Simulation summary

the reaction Rh(CH2CHCHCH)(Cp)* → Rh(Cp)* + CH2CHCHCH* on Rh(100) was studied in harmonic transition-state theory on optB88-vdW//rev-vdW-DF2 (remark: the same calculation in rev-vdW-DF2 missed its lab check on barriers; an adsorbate's ring lies on the surface, and has nearly left its metal; the barrier may be too low, as DFT didn't follow the whole path), where its log10 of the forward rate constant in s⁻¹ (200 °C) equals 3.8, its log10 of the forward rate constant in s⁻¹ (300 °C) equals 5.5 and its log10 of the forward rate constant in s⁻¹ (400 °C) equals 6.7.
the reaction Ru(CH3C(O)CHC(CH2)O)(acac)(CO)2* → Ru(acac)(CO)2* + CH3C(O)CHC(CH2)O* on Ru(0001) (acac: acetylacetonate) was studied in harmonic transition-state theory on rev-vdW-DF2 (remark: this method missed its lab check on barriers; the barrier may be far too high, as the top wasn't joined to the reactant; no saddle, as the path falls straight to the products), where its log10 of the forward rate constant in s⁻¹ (200 °C) equals 7.4, its log10 of the forward rate constant in s⁻¹ (300 °C) equals 8.4 and its log10 of the forward rate constant in s⁻¹ (400 °C) equals 9.0.
the reaction HCOOH* → HCO* + OH* on Ir(211) precovered with 12.8 F per nm² (1.09 nm² cell) was studied in harmonic transition-state theory on r2SCAN+rVV10//rev-vdW-DF2 (remark: the same calculation in rev-vdW-DF2 missed its lab check on clean surfaces' barriers; the barrier may be too high, as the path starts above the reactants' lowest state; the layer rearranges into a higher form than its reference, and a lower one may exist), where its log10 of the forward rate constant in s⁻¹ (200 °C) equals -3.5, its log10 of the forward rate constant in s⁻¹ (300 °C) equals -0.8, its log10 of the forward rate constant in s⁻¹ (400 °C) equals 1.1 and its log10 of the reaction probability per collision from the gas (300 °C, if the layer doesn't block it) equals -6.6.